Calculated properties

CdZnTeSe (space group Pmm2) by DFT (PBE) → alloy formation enthalpy from the P-4m2 parent compounds CdZnTe2 and CdZnSe2 16.96 meV atom⁻¹
PdNiSi2 (space group P21/m) by DFT (PBEsol) → ΔH_f -0.59 eV/atom
SnGeSb2TeSe4 (space group Cm) by MACE-MPA-0 (machine-learned potential) → ΔH_f -0.22 eV/atom
NiGe (nickel germanide), (001) film, ca. 9 Å thick by DFT (PBEsol) → work function φ 4.56 eV
MgZn2O3 (magnesium zinc oxide) (space group Cmc2_1), substitutional nitrogen impurity at the oxygen site (N(O)) (site 2 of 3), N doping level: 16.7% by PBE+D3(BJ) (remark: doubtful: the moment doesn't fit the electron count, so bands are partly filled on this k-mesh) → total spin magnetic moment of the cell 0.714 Bohr magnetons, maximum site-projected spin moment 0.165 Bohr magnetons
ordered Rb0.5Na0.5 (space group Pm-3m) by DFT (PBEsol) → mean density of states in a window of roughly ±0.4 eV centred on E_F 0.631 states/eV per atom, isotropically averaged Drude plasma energy 3.386 eV, direction-averaged ρλ 28.73 10⁻¹⁶ Ω m²
1T-TaS2, sheet, 1L by r2SCAN+rVV10 (remark: doubtful: it includes the strain energy of another functional's geometry) → ΔH_f -1.16 eV/atom
ordered W0.5Mo0.5O3 (space group Pm), sheet, 1L by DFT (PBEsol) → calculated direct gap E_g,dir 2.185 eV
YAlO3 (space group R32) by HSE06@PBE → calculated largest E_g near the Fermi energy 5.987 eV, calculated ε(lowest unoccupied) − ε(highest occupied) 5.987 eV
HfNb2CN2 (space group P-3m1), (10-10) surface, 8.2 Å thick film by MACE-MPA-0 (machine-learned potential) → surface energy σ 2.17 J m-2
B2 ScCd (space group Pm-3m), (110) surface, 12.3 Å film by DFT (PBEsol) → mean density of states in a window of roughly ±0.2 eV centred on E_F 1.226 states/eV per atom
WMoSTe3 (space group P3m1), neutral missing sulfur atom (V(S)), 24 atoms per supercell, pure elements as reference by PET-MAD-S 1.6 (machine-learned potential) (remark: doubtful: it includes the strain energy of another functional's geometry) → formation enthalpy 4.04 eV